Calculated properties

zinc-blende BN, complex of substitutional C on the N site and substitutional C on the N site, lowest formation energy configuration for each q
functional: hybrid DFT (HSE06)
remark: not checked against measurements
formation enthalpy change ΔHf of the defect (q = +1, EF = E_VBM) at -1.5% hydrostatic volumetric strain: 170 meV
formation enthalpy change ΔHf of the defect (q = +1, EF = E_VBM) at +1.5% hydrostatic volumetric strain: -174 meV
ΔE_form (+1% strain, uniaxial stress ∥ [110], q = +1, EF at VBM, most stable orientation): -78 meV

cubic GaAl₃P₄ [P-43m, No. 215], substitutional Co on the Al site, ordered phase of the alloy
functional: hybrid DFT (HSE06)
remark: a charge may not be stable; this method missed its lab check
maximum stable charge state, q_max: 1 e